Relaxed structures from a DFT study of interstitial C near the interface of SiO2 on 4H-SiC(11-20)

They can include metastable forms and reference structures, such as a clean host or a free molecule. Learned potentials proposed many of the starting structures, and made any amorphous part.

A periodic cell (C81H4O57Si106), relaxed in r2SCAN:
248
Lattice="10.6618 0 0 0 10.0772 0 0.455 0.5969 26.1351" pbc="T T T"
Si 2.842 0.199 0.608
C 2.867 2.129 0.579
C 8.14 2.08 0.563
C 4.649 7.145 0.616
Si 6.363 2.761 0.732
C 6.404 4.662 0.674
Si 4.638 5.254 0.661
Si 9.928 5.356 0.732
Si 6.437 7.771 0.713
C 1.127 9.531 0.749
C 6.418 9.64 0.746
Si 8.145 0.23 0.825
Si 1.063 2.666 0.776
C 0.961 4.56 0.765
C 10.107 7.222 0.783
Si 1.229 7.685 0.882
Si 9.056 2.752 2.136
Si 0.165 0.197 2.224
Si 5.472 0.237 2.223
Si 3.744 2.732 2.172
C 3.74 4.614 2.197
C 9.054 4.646 2.234
Si 7.287 5.275 2.224
C 7.315 7.158 2.248
Si 3.783 7.764 2.227
C 3.711 9.671 2.191
C 0.156 2.084 2.26
C 5.503 2.119 2.265
Si 1.956 5.205 2.262
Si 9.098 7.787 2.261
C 9.064 9.67 2.292
C 2.049 7.073 2.365
Si 2.834 0.214 3.738
C 2.833 2.109 3.725
C 8.169 2.125 3.722
Si 4.62 5.25 3.75
Si 8.165 0.232 3.789
Si 1.051 2.72 3.784
Si 6.392 2.742 3.775
C 1.058 4.601 3.795
C 6.392 4.628 3.759
Si 9.947 5.245 3.778
C 4.656 7.15 3.763
C 9.967 7.142 3.797
Si 1.085 7.756 3.813
Si 6.422 7.779 3.773
C 1.069 9.646 3.763
C 6.391 9.666 3.754
Si 0.169 0.208 5.303
Si 5.498 0.217 5.292
C 0.164 2.1 5.316
C 5.499 2.111 5.307
Si 3.721 2.731 5.276
Si 9.052 2.734 5.284
C 3.726 4.62 5.29
C 9.055 4.62 5.309
Si 1.95 5.245 5.317
Si 7.281 5.255 5.298
C 1.964 7.14 5.34
C 7.295 7.149 5.309
Si 3.737 7.771 5.292
Si 9.066 7.772 5.317
C 3.723 9.661 5.284
C 9.053 9.663 5.317
Si 2.83 0.213 6.823
Si 8.16 0.216 6.842
C 2.828 2.107 6.818
C 8.158 2.11 6.83
Si 1.051 2.729 6.849
Si 6.382 2.733 6.84
C 6.388 4.621 6.835
Si 4.613 5.251 6.828
Si 9.944 5.251 6.842
C 4.621 7.146 6.826
Si 6.394 7.772 6.831
C 1.055 9.658 6.844
C 6.384 9.661 6.832
C 1.057 4.617 6.853
C 9.952 7.146 6.851
Si 1.064 7.77 6.856
Si 0.158 0.215 8.379
Si 5.489 0.215 8.364
C 0.156 2.109 8.394
C 5.488 2.109 8.379
Si 3.711 2.73 8.357
Si 9.043 2.734 8.373
C 3.721 4.618 8.368
C 9.052 4.621 8.375
Si 1.946 5.25 8.385
Si 7.277 5.253 8.368
C 1.951 7.146 8.387
C 7.283 7.147 8.363
Si 3.725 7.77 8.354
Si 9.056 7.772 8.376
C 3.713 9.658 8.364
C 9.045 9.661 8.379
C 2.813 2.103 9.888
C 8.146 2.109 9.916
Si 1.04 2.733 9.937
Si 6.37 2.732 9.919
C 1.056 4.62 9.927
C 6.387 4.619 9.907
Si 4.612 5.248 9.902
Si 9.944 5.252 9.905
C 4.618 7.142 9.877
C 9.951 7.146 9.909
Si 1.058 7.773 9.915
Si 6.392 7.773 9.884
C 1.038 9.665 9.922
C 6.371 9.662 9.902
Si 2.815 10.288 9.899
Si 8.148 10.291 9.908
Si 3.691 2.725 11.418
C 3.72 4.606 11.44
C 9.059 4.622 11.44
Si 7.282 5.251 11.433
C 1.952 7.147 11.444
C 7.305 7.147 11.403
Si 3.724 7.759 11.398
Si 9.074 7.778 11.44
C 3.698 9.649 11.439
C 9.029 9.665 11.445
Si 5.463 10.299 11.43
C 5.468 2.112 11.464
C 10.796 2.124 11.505
Si 9.026 2.735 11.454
Si 1.954 5.253 11.46
Si 10.803 10.302 11.462
C 2.756 2.082 12.901
C 4.667 7.082 12.863
Si 6.402 7.785 12.895
C 8.108 2.091 12.994
Si 6.353 2.734 13.018
C 6.4 4.614 12.986
C 1.104 4.663 13.035
Si 4.619 5.205 12.978
Si 9.974 5.27 12.955
C 9.975 7.153 12.986
Si 1.089 7.787 12.991
C 1.014 9.663 13
C 6.322 9.677 12.959
Si 2.777 10.28 12.97
Si 8.103 10.271 12.975
Si 1.038 2.767 13.058
Si 3.857 7.727 14.347
Si 3.585 2.647 14.424
Si 7.314 5.342 14.45
C 7.285 7.199 14.419
C 5.37 2.094 14.545
Si 8.994 2.768 14.452
C 9.059 4.647 14.465
C 2.084 7.247 14.512
Si 9.04 7.741 14.503
C 3.727 9.567 14.456
C 9.005 9.597 14.459
Si 5.452 10.278 14.536
Si 10.715 10.257 14.507
C 10.741 2.075 14.597
C 3.746 4.549 14.572
Si 2.009 5.368 14.583
H 8.512 9.97 15.364
H 2.888 2.134 15.619
O 4.764 7.298 15.67
O 6.474 5.05 15.814
O 0.976 5.093 15.812
O 9.704 6.956 15.838
Si 6.295 7.867 15.832
O 3.076 9.511 15.792
O 6.207 9.515 15.779
O 5.486 2.743 15.866
Si 10.028 5.345 15.905
Si 1.799 8.44 15.943
O 0.575 9.499 15.863
O 8.473 2.377 15.982
O 0.357 2.45 16.018
Si 5.023 4.344 15.96
Si 9.704 2.831 16.97
O 9.629 4.457 17.221
O 6.974 7.511 17.237
O 1.648 7.626 17.329
O 4.448 4.734 17.407
O 9.691 2.099 18.389
Si 7.093 8.1 18.716
Si 4.621 4.313 18.946
Si 1.715 7.729 18.932
O 8.518 8.879 18.872
O 3.894 2.908 19.142
O 5.817 9.021 19.061
O 3.256 8.086 19.221
O 6.177 4.187 19.338
O 0.535 8.755 19.405
O 3.785 10.511 19.459
O 7.084 6.863 19.719
O 1.472 6.38 19.797
Si 4.38 9.08 19.793
O 3.898 5.374 19.908
Si 9.725 9.13 19.906
Si 9.365 2.066 19.974
Si 3.343 1.791 20.134
O 1.741 1.919 20.236
O 7.836 2.441 20.281
O 9.658 0.549 20.458
Si 6.955 3.726 20.681
O 10.247 3.111 20.826
Si 2.576 5.681 20.78
Si 1.104 2.925 21.331
O 7.812 4.976 21.256
Si 7.214 6.476 21.279
O 9.44 8.232 21.307
O 1.879 4.347 21.358
O 4.517 8.807 21.378
O 3.842 1.883 21.659
O 5.907 3.376 21.834
O 3.097 6.637 21.987
O 5.765 6.614 21.977
C 8.543 7.652 22.007
Si 4.447 7.492 22.327
Si 5.024 2.32 22.652
O 1.198 2.259 22.808
O 5.861 1.025 23.049
O 7.445 9.232 23.461
O 8.252 1.68 23.912
O 7.617 6.414 23.878
O 4.454 7.948 23.87
Si 8.32 7.921 23.911
Si 7.049 0.601 24.043
O 4.478 2.989 23.992
O 10.069 3.574 24.021
O 9.935 8.237 24.142
Si 0.933 3.081 24.177
O 2.209 4.084 24.361
O 7.61 4.06 24.499
Si 8.757 2.958 24.777
Si 3.641 3.74 25.127
Si 7.835 5.51 25.215
Si 4.017 8.392 25.36
O 4.329 5.17 25.497
Si 10.317 8.998 25.501
O 1.028 9.924 25.509
O 3.886 10.028 25.455
O 9.424 5.585 25.606
O 7.847 7.929 25.615
O 6.421 10.647 25.551
O 0.841 2.425 25.656
O 2.548 7.75 25.708
O 9.244 10.194 25.66
H 5.946 2.89 25.799
H 1.939 5.55 26.028

A periodic cell (C81H4O57Si106, charge +2), relaxed in HSE06:
248
Lattice="10.6618 0 0 0 10.0772 0 0.455 0.5969 26.1351" pbc="T T T"
C 8.075 2.104 0.549
Si 2.769 0.175 0.623
C 2.808 2.102 0.589
C 4.54 7.1 0.639
Si 4.559 5.204 0.73
C 6.349 9.609 0.714
Si 8.082 0.231 0.806
Si 1.005 2.649 0.79
Si 6.303 2.741 0.784
C 0.92 4.543 0.802
C 6.334 4.633 0.796
Si 9.906 5.342 0.812
C 10.029 7.214 0.782
C 1.046 9.52 0.754
Si 1.157 7.674 0.904
Si 6.203 7.783 0.913
Si 0.109 0.183 2.247
Si 3.672 2.692 2.2
Si 9.002 2.736 2.166
C 3.677 4.577 2.245
C 7.262 7.124 2.232
C 3.641 9.642 2.205
Si 5.4 0.201 2.264
C 0.099 2.065 2.273
C 5.44 2.075 2.279
C 9.004 4.631 2.281
Si 1.898 5.172 2.307
Si 7.233 5.229 2.315
Si 3.683 7.745 2.286
Si 9.05 7.787 2.276
C 8.996 9.665 2.275
C 1.97 7.045 2.379
C 2.774 2.077 3.745
C 8.113 2.1 3.734
Si 2.77 0.187 3.771
Si 8.111 0.21 3.805
Si 0.993 2.692 3.812
Si 6.336 2.704 3.809
C 1.002 4.573 3.826
C 6.335 4.594 3.812
Si 4.562 5.213 3.797
Si 9.897 5.221 3.827
C 4.597 7.116 3.779
C 9.902 7.121 3.802
Si 1.021 7.732 3.844
Si 6.352 7.756 3.82
C 1.006 9.619 3.775
C 6.336 9.633 3.765
Si 0.116 0.179 5.329
Si 5.443 0.184 5.324
C 0.112 2.067 5.333
C 5.446 2.074 5.324
Si 3.668 2.696 5.306
Si 9.003 2.703 5.312
C 3.674 4.586 5.319
C 9.005 4.588 5.338
Si 7.233 5.216 5.348
C 7.247 7.112 5.317
Si 3.681 7.738 5.326
Si 9.016 7.745 5.341
C 3.671 9.626 5.297
C 8.999 9.633 5.32
Si 1.9 5.212 5.353
C 1.91 7.107 5.351
Si 2.782 0.177 6.848
C 2.78 2.07 6.834
C 8.111 2.073 6.843
C 4.576 7.108 6.838
C 6.339 9.623 6.843
Si 8.114 0.181 6.862
Si 1.004 2.693 6.875
Si 6.336 2.696 6.868
C 1.011 4.58 6.874
C 6.341 4.584 6.864
Si 4.568 5.213 6.861
Si 9.901 5.215 6.874
C 9.906 7.111 6.859
Si 1.018 7.735 6.879
Si 6.346 7.737 6.858
C 1.008 9.622 6.854
C 5.446 2.067 8.394
C 10.776 2.068 8.408
Si 3.67 2.69 8.379
Si 9.003 2.694 8.394
C 3.68 4.578 8.386
C 9.011 4.581 8.393
Si 1.907 5.21 8.408
Si 7.238 5.212 8.398
C 1.912 7.106 8.393
C 7.244 7.106 8.373
Si 3.685 7.73 8.376
Si 9.016 7.733 8.395
C 3.674 9.617 8.373
C 9.004 9.621 8.385
Si 5.447 10.251 8.387
Si 10.778 10.254 8.399
C 2.776 2.058 9.899
C 8.109 2.065 9.926
Si 6.335 2.688 9.938
C 1.021 4.575 9.939
C 6.352 4.576 9.927
Si 4.578 5.205 9.921
Si 9.91 5.209 9.924
C 4.587 7.097 9.885
C 9.918 7.103 9.915
Si 1.024 7.73 9.925
Si 6.359 7.729 9.907
C 1.004 9.622 9.929
C 6.339 9.617 9.913
Si 2.78 10.245 9.913
Si 8.114 10.248 9.922
Si 1.004 2.689 9.954
Si 3.661 2.678 11.428
C 3.69 4.559 11.45
C 1.925 7.099 11.441
C 7.28 7.1 11.42
Si 3.698 7.712 11.409
C 3.672 9.601 11.439
C 9.002 9.618 11.449
Si 5.435 10.251 11.445
C 5.436 2.064 11.474
C 10.764 2.077 11.512
Si 8.996 2.688 11.464
C 9.028 4.575 11.452
Si 1.924 5.206 11.47
Si 7.253 5.204 11.454
Si 9.046 7.731 11.452
Si 10.774 10.257 11.472
C 2.727 2.03 12.904
C 4.654 7.029 12.865
Si 6.383 7.737 12.92
C 8.081 2.039 12.997
Si 6.326 2.681 13.026
C 1.076 4.612 13.041
C 6.376 4.563 13.003
Si 4.596 5.154 12.986
Si 9.948 5.221 12.963
C 9.952 7.104 12.992
Si 1.067 7.738 12.982
C 0.994 9.614 13.004
C 6.302 9.626 12.97
Si 2.76 10.23 12.967
Si 8.081 10.22 12.979
Si 1.011 2.716 13.062
Si 3.857 7.679 14.347
Si 3.564 2.592 14.422
Si 8.974 2.716 14.447
C 3.717 9.522 14.448
C 9.035 4.596 14.475
Si 7.288 5.294 14.469
C 2.078 7.198 14.482
C 7.262 7.153 14.46
Si 9.021 7.689 14.513
C 8.983 9.546 14.462
Si 5.44 10.224 14.549
Si 10.692 10.203 14.507
C 5.351 2.042 14.552
C 10.722 2.023 14.601
C 3.723 4.497 14.571
Si 1.989 5.32 14.577
H 8.483 9.924 15.36
H 2.875 2.091 15.627
O 4.744 7.262 15.691
O 3.044 9.491 15.746
O 5.481 2.696 15.845
O 6.439 5.016 15.835
O 0.961 5.058 15.811
O 9.683 6.904 15.85
O 6.189 9.46 15.805
Si 5 4.285 15.949
Si 10.014 5.296 15.904
Si 6.276 7.816 15.891
Si 1.798 8.4 15.878
O 0.548 9.427 15.864
O 8.462 2.325 15.98
O 0.343 2.407 15.997
Si 9.698 2.786 16.944
O 9.629 4.401 17.226
O 1.772 7.548 17.251
O 4.411 4.621 17.409
O 6.919 7.476 17.351
O 9.686 2.018 18.357
Si 1.964 7.72 18.811
Si 7.18 8.045 18.819
Si 4.63 4.192 18.928
O 8.728 8.63 18.906
O 3.516 8.018 19.09
O 3.935 2.778 19.178
O 0.826 8.871 19.227
O 6.019 9.112 19.176
O 6.194 4.101 19.307
O 1.608 6.447 19.745
Si 9.994 9.166 19.687
O 3.798 10.402 19.657
Si 4.542 9.018 19.831
Si 9.361 2.008 19.929
O 3.933 5.248 19.923
O 7.127 6.942 19.979
Si 3.323 1.725 20.197
O 1.719 1.882 20.247
O 7.827 2.314 20.267
O 9.726 0.472 20.403
Si 6.937 3.601 20.648
Si 2.611 5.625 20.744
O 10.21 3.059 20.791
Si 1.064 2.912 21.309
O 1.794 4.355 21.293
O 7.781 4.835 21.265
C 10.383 7.978 21.257
O 4.662 8.595 21.382
Si 7.198 6.318 21.454
O 3.721 1.898 21.747
O 5.881 3.245 21.789
O 3.118 6.536 21.992
O 10.988 7.38 21.969
O 5.779 6.396 22.225
O 8.278 7.145 22.358
Si 4.469 7.346 22.384
Si 4.955 2.299 22.678
O 1.11 2.295 22.81
O 5.744 0.977 23.105
O 7.514 9.356 23.492
Si 8.283 7.991 23.727
O 4.383 7.897 23.898
O 8.057 1.868 23.972
O 4.48 3.037 24.01
O 10.008 3.642 24.027
Si 6.972 0.676 24.082
O 9.837 8.242 24.118
Si 0.863 3.112 24.182
O 2.168 4.077 24.377
O 7.608 4.399 24.428
Si 8.649 3.151 24.769
O 7.494 7.181 24.942
Si 3.592 3.728 25.145
Si 3.917 8.366 25.363
Si 7.792 5.63 25.459
Si 10.244 8.989 25.504
O 0.903 9.958 25.543
O 3.815 9.993 25.475
O 4.279 5.151 25.55
O 9.058 10.079 25.633
O 6.33 10.642 25.58
O 0.762 2.45 25.657
O 9.392 5.594 25.688
O 2.447 7.746 25.71
H 5.96 2.961 25.755
H 1.889 5.542 26.063

A periodic cell (C81H4O57Si106, charge +1, net moment 1 μB), relaxed in HSE06:
248
Lattice="10.6618 0 0 0 10.0772 0 0.455 0.5969 26.1351" pbc="T T T"
C 8.097 2.124 0.549
Si 2.798 0.158 0.641
C 2.82 2.082 0.599
C 6.406 9.526 0.641
Si 4.564 5.194 0.748
C 4.548 7.081 0.668
Si 6.339 7.623 0.68
Si 8.104 0.223 0.757
Si 1.018 2.638 0.792
Si 6.322 2.732 0.797
C 0.931 4.533 0.804
Si 9.92 5.35 0.832
C 10.059 7.218 0.812
C 1.081 9.515 0.78
C 6.329 4.602 0.851
Si 1.186 7.67 0.929
Si 5.441 0.149 2.188
Si 3.692 2.668 2.203
Si 9.017 2.73 2.166
C 7.27 7.108 2.232
C 3.669 9.617 2.208
Si 0.126 0.172 2.251
C 5.455 2.036 2.273
C 0.114 2.054 2.276
C 3.682 4.551 2.258
C 9.022 4.618 2.298
Si 1.911 5.159 2.313
Si 7.248 5.225 2.34
Si 3.722 7.714 2.269
Si 9.043 7.772 2.283
C 9.012 9.66 2.252
C 1.992 7.028 2.398
C 2.788 2.057 3.748
C 8.127 2.086 3.734
C 6.354 9.615 3.737
Si 2.796 0.166 3.763
Si 8.123 0.196 3.781
Si 1.009 2.678 3.81
Si 6.346 2.681 3.799
C 1.014 4.559 3.834
C 6.345 4.57 3.83
Si 4.576 5.198 3.799
Si 9.91 5.211 3.832
C 4.615 7.097 3.784
C 9.916 7.112 3.811
Si 1.036 7.718 3.845
Si 6.378 7.731 3.78
C 1.025 9.606 3.779
Si 0.129 0.165 5.321
Si 5.46 0.164 5.295
C 0.123 2.055 5.333
C 5.458 2.056 5.322
Si 3.681 2.68 5.301
Si 9.013 2.69 5.305
C 3.685 4.57 5.324
C 9.015 4.576 5.344
C 7.255 7.101 5.315
Si 3.699 7.721 5.317
Si 9.023 7.731 5.337
C 3.686 9.609 5.297
C 9.011 9.622 5.31
Si 1.913 5.2 5.352
Si 7.242 5.205 5.35
C 1.924 7.094 5.358
Si 2.795 0.163 6.839
Si 8.123 0.169 6.848
C 2.79 2.057 6.834
C 8.121 2.062 6.841
C 4.587 7.095 6.841
Si 6.358 7.723 6.846
C 6.349 9.611 6.833
Si 1.014 2.682 6.868
Si 6.345 2.682 6.86
C 1.021 4.569 6.876
C 6.351 4.571 6.871
Si 4.579 5.201 6.859
Si 9.91 5.205 6.871
C 9.916 7.101 6.861
Si 1.029 7.723 6.875
C 1.019 9.611 6.854
C 5.454 2.057 8.391
C 10.783 2.059 8.405
Si 3.678 2.679 8.373
Si 9.01 2.684 8.385
C 3.688 4.567 8.388
C 9.019 4.572 8.393
Si 1.915 5.201 8.404
Si 7.246 5.203 8.396
C 1.921 7.096 8.396
C 7.252 7.097 8.375
Si 3.695 7.719 8.371
Si 9.024 7.724 8.389
C 3.683 9.607 8.372
C 9.012 9.613 8.38
Si 5.457 10.24 8.374
Si 10.787 10.244 8.391
C 2.783 2.05 9.896
C 8.115 2.058 9.919
Si 1.01 2.682 9.946
Si 6.341 2.68 9.931
C 1.027 4.569 9.938
C 6.358 4.569 9.929
Si 4.584 5.197 9.918
Si 9.916 5.202 9.918
C 4.593 7.089 9.888
C 9.924 7.096 9.915
Si 1.031 7.723 9.922
Si 6.365 7.721 9.903
C 1.011 9.615 9.926
C 6.345 9.61 9.909
Si 2.788 10.236 9.907
Si 8.12 10.241 9.912
Si 3.665 2.672 11.422
C 3.694 4.554 11.449
C 9.033 4.571 11.447
C 1.93 7.095 11.443
C 7.284 7.096 11.425
Si 3.703 7.705 11.408
Si 9.05 7.728 11.446
C 3.676 9.595 11.439
C 9.006 9.614 11.444
Si 5.44 10.245 11.439
C 5.44 2.058 11.47
C 10.768 2.072 11.504
Si 9 2.683 11.453
Si 1.929 5.201 11.465
Si 7.257 5.2 11.453
Si 10.779 10.252 11.464
C 2.729 2.026 12.898
C 4.656 7.025 12.87
Si 6.385 7.733 12.924
C 8.081 2.038 12.984
Si 1.013 2.713 13.05
Si 6.327 2.678 13.021
C 1.078 4.61 13.036
C 6.378 4.561 13.005
Si 4.598 5.149 12.984
Si 9.95 5.222 12.954
C 9.955 7.104 12.988
Si 1.071 7.736 12.982
C 0.997 9.611 12.998
C 6.305 9.622 12.969
Si 2.763 10.225 12.966
Si 8.083 10.219 12.97
Si 3.566 2.587 14.415
Si 8.975 2.722 14.424
Si 3.859 7.676 14.353
C 5.354 2.036 14.547
C 9.036 4.603 14.464
Si 7.284 5.293 14.475
C 2.08 7.195 14.486
C 7.262 7.153 14.471
Si 9.02 7.695 14.504
C 3.716 9.517 14.454
C 8.985 9.55 14.453
Si 5.442 10.219 14.548
Si 10.696 10.204 14.499
C 10.721 2.027 14.584
C 3.723 4.491 14.566
Si 1.992 5.317 14.57
H 8.486 9.927 15.353
H 2.878 2.083 15.62
O 4.747 7.26 15.697
O 5.48 2.689 15.841
O 6.429 5.011 15.84
O 0.961 5.062 15.803
O 9.691 6.92 15.838
O 3.048 9.476 15.756
O 6.192 9.46 15.806
Si 10.018 5.315 15.887
Si 6.277 7.816 15.911
Si 1.793 8.39 15.893
O 0.554 9.432 15.852
O 8.455 2.342 15.955
O 0.337 2.429 15.973
Si 4.99 4.274 15.952
Si 9.689 2.822 16.91
O 9.614 4.434 17.204
O 1.737 7.54 17.265
O 4.358 4.591 17.395
O 6.905 7.484 17.38
O 9.678 2.086 18.325
Si 1.823 7.796 18.836
Si 7.131 8.092 18.849
Si 4.536 4.274 18.949
O 8.634 8.761 18.929
O 3.378 8.076 19.137
O 0.696 8.973 19.104
O 5.908 9.101 19.155
O 3.937 2.838 19.291
O 6.096 4.284 19.349
O 3.737 10.455 19.639
Si 9.919 9.279 19.709
O 3.749 5.355 19.835
O 1.438 6.573 19.833
Si 4.444 9.053 19.841
Si 9.301 2.14 19.881
O 7.151 7.026 20.045
O 7.754 2.437 20.158
Si 3.289 1.757 20.26
O 1.691 1.966 20.282
O 9.654 0.628 20.364
Si 6.851 3.679 20.639
O 10.156 3.18 20.749
Si 2.491 5.728 20.759
Si 0.992 2.998 21.313
O 1.726 4.433 21.325
O 7.727 4.859 21.298
O 4.601 8.645 21.393
Si 7.178 6.348 21.501
C 10.278 8.637 21.575
O 3.709 1.81 21.813
O 5.802 3.252 21.76
O 0.741 8.578 21.878
O 3.074 6.583 22.006
O 5.732 6.435 22.205
Si 4.429 7.388 22.395
O 8.268 7.061 22.474
Si 4.98 2.238 22.689
O 1.017 2.353 22.8
O 5.886 0.959 23.021
Si 8.923 8.384 23.034
O 7.931 9.597 23.19
O 4.383 7.912 23.911
Si 7.15 0.725 23.988
O 8.08 2.044 23.964
O 4.522 2.937 24.049
O 10.038 3.785 24.078
O 10.038 8.19 24.15
Si 0.86 3.162 24.193
O 2.221 4.048 24.365
O 7.605 4.581 24.465
Si 8.65 3.321 24.795
Si 3.631 3.683 25.154
Si 3.949 8.353 25.399
O 6.463 10.499 25.432
O 7.44 7.41 25.46
Si 10.284 8.984 25.541
O 3.86 9.989 25.497
O 0.766 2.461 25.648
O 4.318 5.104 25.558
Si 7.766 5.787 25.563
O 0.944 9.954 25.578
O 9.129 10.115 25.566
O 9.375 5.656 25.728
O 2.463 7.749 25.727
H 6.013 2.912 25.753
H 1.906 5.534 26.068

A periodic cell (C81H4O57Si106, charge +1, net moment 1 μB), relaxed in HSE06:
248
Lattice="10.6618 0 0 0 10.0772 0 0.455 0.5969 26.1351" pbc="T T T"
C 8.089 2.118 0.546
Si 2.81 0.165 0.613
C 2.832 2.093 0.578
C 4.572 7.092 0.626
Si 4.566 5.206 0.73
Si 6.323 7.685 0.713
C 6.394 9.566 0.681
Si 8.108 0.234 0.786
Si 1.027 2.645 0.775
Si 6.321 2.744 0.784
C 0.942 4.542 0.796
C 6.342 4.635 0.826
Si 9.937 5.361 0.816
C 10.07 7.228 0.798
C 1.088 9.52 0.755
Si 1.194 7.676 0.915
Si 0.137 0.183 2.238
Si 5.447 0.166 2.228
Si 3.698 2.679 2.188
Si 9.026 2.738 2.158
C 3.697 4.566 2.245
C 7.287 7.127 2.203
C 3.679 9.631 2.193
C 0.124 2.065 2.265
C 5.465 2.054 2.268
C 9.031 4.631 2.28
Si 1.922 5.17 2.303
Si 7.262 5.241 2.326
Si 3.735 7.732 2.255
Si 9.07 7.788 2.274
C 9.024 9.67 2.265
C 2.01 7.04 2.383
C 2.8 2.07 3.737
C 8.139 2.099 3.728
Si 2.805 0.179 3.755
Si 8.138 0.208 3.793
Si 1.019 2.689 3.802
Si 6.36 2.696 3.796
C 1.027 4.571 3.823
C 6.359 4.588 3.814
Si 4.588 5.211 3.79
Si 9.923 5.221 3.823
C 4.629 7.111 3.768
C 9.93 7.122 3.801
Si 1.052 7.729 3.836
Si 6.388 7.748 3.78
C 1.037 9.618 3.767
C 6.367 9.628 3.754
Si 0.144 0.177 5.318
Si 5.472 0.178 5.308
C 0.137 2.067 5.326
C 5.471 2.071 5.317
Si 3.693 2.693 5.295
Si 9.027 2.702 5.304
C 3.699 4.583 5.314
C 9.03 4.588 5.335
Si 1.925 5.211 5.346
Si 7.256 5.217 5.344
C 1.937 7.107 5.348
C 7.27 7.112 5.304
Si 3.712 7.735 5.311
Si 9.04 7.743 5.334
C 3.699 9.623 5.289
C 9.026 9.633 5.313
Si 2.808 0.176 6.838
C 2.805 2.069 6.827
C 8.135 2.074 6.837
C 4.601 7.108 6.832
Si 6.372 7.736 6.845
C 1.033 9.623 6.847
C 6.364 9.623 6.836
Si 8.139 0.181 6.853
Si 1.028 2.693 6.866
Si 6.36 2.695 6.86
C 1.035 4.581 6.869
C 6.365 4.584 6.863
Si 4.592 5.213 6.855
Si 9.924 5.217 6.868
C 9.93 7.112 6.856
Si 1.043 7.735 6.872
C 5.469 2.069 8.389
C 10.799 2.071 8.4
Si 3.693 2.691 8.372
Si 9.025 2.696 8.387
C 3.703 4.58 8.382
C 9.034 4.583 8.389
Si 1.929 5.213 8.403
Si 7.26 5.215 8.396
C 1.935 7.108 8.39
C 7.266 7.109 8.371
Si 3.709 7.731 8.37
Si 9.039 7.736 8.39
C 3.698 9.619 8.367
C 9.027 9.624 8.379
Si 5.472 10.252 8.38
Si 10.802 10.256 8.39
C 2.798 2.062 9.893
C 8.131 2.07 9.919
Si 1.025 2.694 9.947
Si 6.356 2.692 9.935
C 1.042 4.58 9.934
C 6.373 4.58 9.926
Si 4.599 5.208 9.919
Si 9.931 5.213 9.92
C 4.608 7.101 9.884
C 9.938 7.108 9.913
Si 1.046 7.734 9.922
Si 6.38 7.732 9.908
C 1.026 9.626 9.922
C 6.36 9.621 9.911
Si 2.803 10.248 9.908
Si 8.135 10.252 9.917
Si 3.681 2.684 11.424
C 3.709 4.565 11.446
C 9.047 4.582 11.447
C 1.945 7.106 11.439
C 7.298 7.107 11.428
Si 3.719 7.716 11.411
C 3.693 9.606 11.435
C 9.022 9.625 11.444
Si 5.456 10.255 11.446
C 5.457 2.07 11.472
C 10.784 2.084 11.503
Si 9.015 2.694 11.459
Si 1.943 5.213 11.467
Si 7.272 5.211 11.457
Si 9.065 7.738 11.452
Si 10.795 10.263 11.465
C 2.746 2.037 12.898
C 4.672 7.036 12.87
Si 6.402 7.743 12.937
C 8.098 2.048 12.988
Si 6.343 2.688 13.029
C 1.093 4.622 13.034
C 6.393 4.572 13.005
Si 4.614 5.161 12.987
Si 9.964 5.232 12.961
C 9.968 7.114 12.991
Si 1.086 7.747 12.984
C 1.014 9.623 12.993
C 6.321 9.633 12.974
Si 2.781 10.237 12.966
Si 8.099 10.229 12.976
Si 1.029 2.725 13.054
Si 3.581 2.598 14.419
Si 8.992 2.73 14.437
Si 3.875 7.687 14.356
C 3.736 9.53 14.449
C 9.049 4.609 14.469
Si 7.3 5.303 14.482
C 2.095 7.21 14.483
C 7.275 7.162 14.486
Si 9.036 7.701 14.517
C 9 9.557 14.455
Si 10.709 10.217 14.495
C 5.369 2.046 14.556
C 10.737 2.038 14.587
C 3.737 4.503 14.564
Si 2.006 5.332 14.574
Si 5.462 10.225 14.562
H 8.507 9.936 15.357
H 2.885 2.095 15.618
O 4.758 7.266 15.699
O 3.066 9.499 15.746
O 5.482 2.703 15.849
O 6.441 5.016 15.841
O 0.976 5.065 15.802
O 9.706 6.917 15.843
O 0.571 9.451 15.842
O 6.205 9.46 15.818
Si 10.033 5.309 15.901
Si 6.289 7.814 15.947
Si 1.811 8.414 15.891
O 8.475 2.338 15.962
O 0.354 2.426 15.977
Si 4.997 4.292 15.961
Si 9.71 2.798 16.936
O 9.634 4.416 17.21
O 1.759 7.574 17.252
O 4.362 4.628 17.397
O 6.884 7.465 17.424
O 9.705 2.048 18.338
Si 1.838 7.774 18.833
Si 4.548 4.25 18.942
Si 7.177 8.104 18.886
O 8.658 8.783 18.858
O 3.401 8.036 19.149
O 3.926 2.804 19.204
O 0.744 8.933 19.196
O 5.923 9.085 19.184
O 6.118 4.222 19.303
O 3.744 10.435 19.636
O 1.486 6.44 19.673
Si 4.451 9.033 19.843
Si 9.921 9.131 19.816
Si 9.325 2.019 19.902
O 3.798 5.283 19.91
O 7.775 2.374 20.146
Si 3.273 1.75 20.201
O 1.677 1.946 20.237
O 7.242 7.104 20.159
O 9.682 0.529 20.407
Si 6.889 3.635 20.594
Si 2.464 5.684 20.723
O 10.138 3.094 20.783
Si 0.989 2.954 21.298
O 1.712 4.393 21.315
O 7.716 4.844 21.264
C 9.91 8.07 21.388
O 4.582 8.647 21.407
Si 7.109 6.302 21.547
O 5.841 3.217 21.726
O 10.592 7.186 21.738
O 3.675 1.877 21.76
O 2.968 6.614 21.961
O 5.588 6.329 22.095
Si 4.355 7.354 22.343
Si 4.935 2.288 22.646
O 1.057 2.322 22.799
O 7.977 6.875 22.799
O 5.749 0.98 23.08
O 7.556 9.4 23.501
Si 8.305 8.046 23.804
O 4.374 7.856 23.886
O 8.035 1.945 23.961
O 4.503 3.031 23.995
Si 6.98 0.723 24.06
O 10.012 3.703 24.06
Si 0.859 3.135 24.174
O 9.862 8.203 24.174
O 2.186 4.07 24.375
O 7.603 4.485 24.464
Si 8.641 3.213 24.77
Si 3.613 3.718 25.13
O 7.526 7.407 25.286
Si 3.937 8.342 25.353
Si 7.799 5.691 25.526
Si 10.298 8.999 25.512
O 0.965 9.953 25.539
O 3.845 9.974 25.467
O 6.364 0.589 25.564
O 0.771 2.455 25.646
O 4.304 5.135 25.55
O 9.137 10.123 25.613
H 5.981 2.985 25.746
O 9.397 5.656 25.698
O 2.466 7.733 25.721
H 1.912 5.544 26.058
